DFT results

formula, symmetry, experimental value, theory, bulk modulus K [GPa]
scheelite strontium tungstate, "I41/a, tetragonal", bulk modulus 64 GPa, r2SCAN, 74
MgHfIrGa, "F-43m, cubic", -, HSE06, 161
CaPd2Pt2Ag, Imm2, -, PBEsol, 150
Sr4PbTe5, "I4/m, tetragonal", -, MACE-MPA-0 (machine-learned potential), 36
TiTaNbMo3, Cmm2, -, PBEsol, 218
TiNiGe, Pnma, -, r2SCAN, 171
SrMgNI, "P-3m1, trigonal", -, PET-MAD-S 1.6 (machine-learned potential), 55
ordered Nb3Te0.5Se0.5, "Pm-3, cubic", -, r2SCAN, 174